DFT results

Q: What does DFT-LDA give for Hf4TiC5 (Immm) (+1.6% biaxial strain in the (100) plane)?
A: The DOS near EF (about ±0.2 eV) is 0.152 states/eV per atom.

Q: What does HSEsol give for NaBiO2 (sodium bismuth oxide) (No. 194)?
A: The calculated lowest direct bandgap is 2.708 eV.